Crystal	Case	Theory	Remark	Initial-state chemical shift of the O 1s binding energy from its mean in the defect-free film [eV]	ΔEB(O 1s, initial state) with respect to the same site in the defect-free cell [eV]
amorphous InGaZnO4	O atom (bonded to 2 In, 1 Ga and 1 Zn; to 2 In and 1 Ga without the defect; 2.60 Å from the defect) at interstitial H (charge -1; as H on metal; nearest metals Ga at 1.7 Å, Zn at 1.8 Å, Ga at 2.9 Å, Zn at 2.9 Å and Ga at 3.2 Å)	r2SCAN	not checked against measurements; a learned potential made the glass; usually not the lowest form at this charge; without the cell's charged background, about 0.2 eV higher per unit of positive charge; with the core hole its sign may differ	-0.42	-0.01
amorphous indium gallium zinc oxide with an atomic ratio of In:Ga:Zn = 2:1:3	O atom (bonded to 2 In and 2 Zn; 2.92 Å from the defect) at an O vacancy holding one H (charge +1; as H on metal; the missing O was bonded to 2 In and 2 Zn; nearest metals In at 1.9 Å, Zn at 1.9 Å, In at 2.4 Å, Zn at 2.4 Å and Zn at 3.7 Å)	r2SCAN	not checked against measurements; a learned potential made the glass; without the cell's charged background, about 0.2 eV higher per unit of positive charge; with the core hole its sign may differ	0.13	0.20
amorphous In-Ga-Zn oxide (In:Ga:Zn = 1:2:1)	O atom (bonded to 1 In, 1 Ga and 1 Zn; to 1 In, 2 Ga and 1 Zn without the defect; 2.72 Å from the defect) at an O vacancy (charge +2; the missing O was bonded to 1 In and 2 Ga; nearest metals Ga at 2.0 Å, In at 2.4 Å, Ga at 2.6 Å, Zn at 2.6 Å and In at 3.2 Å)	r2SCAN	not checked against measurements; a learned potential made the glass; includes a lasting rearrangement of the glass; without the cell's charged background, about 0.2 eV higher per unit of positive charge; with the core hole its sign may differ	-0.03	0.02
amorphous In2O3	O atom (bonded to 3 In; 1.64 Å from the defect) at interstitial H (charge +1; as a hydroxyl; nearest metals In at 2.5 Å, In at 2.5 Å, In at 2.7 Å, In at 2.8 Å and In at 2.9 Å)	r2SCAN	not checked against measurements; a learned potential made the glass; without the cell's charged background, about 0.2 eV higher per unit of positive charge; with the core hole its sign may differ	-0.03	0.42
amorphous indium gallium zinc oxide with an atomic ratio of In:Ga:Zn = 2:1:1	O atom (bonded to 2 In and 1 Zn; 3.25 Å from the defect) at an O vacancy holding one H (charge -1; as H on metal; the missing O was bonded to 2 In and 1 Ga; nearest metals In at 1.9 Å, Ga at 2.1 Å, In at 2.3 Å, Zn at 2.7 Å and Zn at 3.2 Å)	r2SCAN	not checked against measurements; a learned potential made the glass; it may ionize in a larger cell; metals trap two of the electrons, and in HSE06 such forms are almost never as stable as charge +1; without the cell's charged background, about 0.2 eV higher per unit of positive charge; with the core hole its sign may differ	-0.68	-0.08
amorphous indium gallium zinc oxide with an atomic ratio of In:Ga:Zn = 3:1:2	O atom (bonded to 2 In and 1 Ga; to 2 In, 1 Ga and 1 Zn without the defect; 3.66 Å from the defect) at an O vacancy (charge +2; the missing O was bonded to 1 In, 1 Ga and 2 Zn; nearest metals Zn at 2.6 Å, Zn at 2.9 Å, Ga at 3.1 Å, In at 3.1 Å and In at 3.4 Å)	r2SCAN	not checked against measurements; a learned potential made the glass; includes a lasting rearrangement of the glass; without the cell's charged background, about 0.2 eV higher per unit of positive charge; with the core hole its sign may differ	-0.01	-0.02
amorphous indium gallium zinc oxide with an atomic ratio of In:Ga:Zn = 1:3:2	O atom (bonded to 1 In, 2 Ga and 1 Zn; 3.43 Å from the defect) at interstitial H (charge +1; as a hydroxyl; nearest metals Ga at 2.4 Å, Ga at 2.5 Å, Ga at 2.5 Å, Ga at 2.7 Å and In at 3.2 Å)	r2SCAN	not checked against measurements; a learned potential made the glass; without the cell's charged background, about 0.2 eV higher per unit of positive charge; with the core hole its sign may differ	0.28	0.10
amorphous indium gallium zinc oxide with an atomic ratio of In:Ga:Zn = 5:1:3	O atom (bonded to 2 In and 1 Ga; 3.22 Å from the defect) at an O vacancy (charge +2; the missing O was bonded to 3 In and 1 Zn; nearest metals In at 2.3 Å, In at 2.7 Å, Zn at 2.7 Å, In at 2.8 Å and In at 3.4 Å)	r2SCAN	not checked against measurements; a learned potential made the glass; includes a lasting rearrangement of the glass; without the cell's charged background, about 0.2 eV higher per unit of positive charge; with the core hole its sign may differ	0.03	0.15
a-InZnO (In:Zn = 1:5)	O atom (bonded to 4 Zn; 3.51 Å from the defect) at an O vacancy (charge 0; the missing O was bonded to 4 Zn; nearest metals Zn at 1.7 Å, Zn at 1.9 Å, Zn at 2.1 Å, Zn at 2.8 Å and Zn at 2.9 Å)	r2SCAN	not checked against measurements; a learned potential made the glass; it may ionize in a larger cell; with the core hole its sign may differ	-0.13	-0.20